According to r²SCAN+D3(BJ), tetragonal In$_{2}$Au$_{4}$Ca (I4/mmm) (-3% biaxial strain parallel to (100)) has a N(E) within ~0.2 eV of E$_{F}$ of 0.282 states/eV per atom.
At the r2SCAN level, hexagonal Cu$_{4}$PdSr (P$\bar{6}$m2) (-1.5% biaxial strain parallel to (0001)) shows an a of 5.156 angstrom, a unit-cell edge length c of 4.161 angstrom, a density of 7.770 g/cc, a mean NN distance of 2.606 angstrom, a shortest center-to-vertex distance in the Pd coordination polyhedron of 2.579 angstrom and a d$_{max}$ from Pd to its first coordination shell of 2.579 angstrom.
At the HISS level, orthorhombic NiV$_{4}$ (Fmmm) (external pressure of 12 GPa) shows a calculated electronic band gap of 0.00 eV.
At the HSE06 level, tetragonal Au$_{5}$VAs (P4/mmm) (remark: not the ground state) shows a calculated electronic band gap of 0.00 eV.
At the SG4 level, tetragonal InNiZrLi (P4$_{2}$22) shows a N(E) within ~0.4 eV of E$_{F}$ of 0.673 states/eV per atom and an energy per atom referenced to the F$\bar{4}$3m atomic arrangement of 242.9 meV atom⁻¹.
According to GFN1-xTB (tight binding), orthorhombic CSi$_{4}$ (Imm2) has a volume per atom of 17.0 Å³/atom.
According to vdW-DF3-opt2, SrAuAs (P63/mmc) (on the lattice of SrAuP) has a calculated electronic band gap of 0.00 eV.
At the HSE06+D3(BJ) level, triclinic C$_{12}$H$_{8}$N$_{2}$Te$_{4}$ (P$\bar{1}$) (external pressure of 1 GPa) shows a N(E) within ~0.4 eV of E$_{F}$ of 0.070 states/eV per atom.